Simulation summary

DFT-r2SCAN predicts that Ag on top of SiGe(100) has an interface energy of 0.82 J/m².
DFT-r2SCAN gives Ca on top of InP(110) an interface energy of -3.16 J/m².
HSE06 with r2SCAN's spin-orbit shift predicts that MoSSe on SnS2 has a calculated lower sheet's gap of 2.457 eV and a calculated upper sheet's gap of 1.938 eV.
r2SCAN+rVV10 predicts that the TiN(001)–Si3N4(0001) (α-silicon nitride type) interface (remark: this method failed its lab check) has a work of separation of 1.95 J/m², a work of adhesion (at most twice the metal's surface energy) of 1.95 J/m² and a contact angle of 85 degrees.